Computed values

orthorhombic tridymite (SiO2) (C2221), (110) surface plane, 4.4 Å thick layer; LDA (remark: doubtful: it includes the strain energy of another functional's geometry); surface energy per unit area 0.6 J/m^2; vs experiment: SiO2 (phase not stated): mean surface energy = 0.287 J/m²
Y2ScAlN4 (R3m), (11-20) surface, 4.9 Å film; PET-OMAD-S (machine-learned potential); surface energy per unit area 2.5 J/m^2
bcc Fe (Im-3m), (110) surface, 9.9 Å film; RPBE (remark: doubtful: it includes the strain energy of another functional's geometry); surface energy per unit area 2.2 J/m^2; vs experiment: Fe (Im-3m): mean surface energy = 1.95 J/m²
MgZn4S4Se (R3m), (11-20) surface plane, 5.9 Å thick layer; PBEsol+D3 (remark: doubtful: it includes the strain energy of another functional's geometry); surface energy per unit area 0.8 J/m^2
WTiN2 (P-3m1), (10-10) surface, 9.8 Å film; PBE; surface energy per unit area 1.2 J/m^2
AlBN2 (P3m1), (11-20) surface, 4.3 Å film; LDA (remark: doubtful: it includes the strain energy of another functional's geometry); surface energy per unit area 1.8 J/m^2
GdCuAl3 (I4mm), (100) surface plane, 6.2 Å thick layer; SevenNet-l3i5 (machine-learned potential); surface energy per unit area 1.2 J/m^2
rutile-type IrO2, (100) surface plane, 9.0 Å thick layer; PBEsol; surface energy per unit area 2.3 J/m^2
ordered W0.5Mo0.5 (Cmmm), (010) surface plane, 13.5 Å thick layer; EAM (force field); surface energy per unit area 2.4 J/m^2
FePtGa2 (P4/mmm), (110) surface plane, 6.3 Å thick layer; PBEsol (remark: doubtful); surface energy per unit area 1.5 J/m^2
TiGe2 (Immm), (010) surface plane, 7.0 Å thick layer; PBE (remark: doubtful: it includes the strain energy of another functional's geometry); surface energy per unit area 1.3 J/m^2
CuAu2 (C2/c), (001) surface plane, 6.8 Å thick layer; LDA (remark: doubtful: it includes the strain energy of another functional's geometry); surface energy per unit area 1.6 J/m^2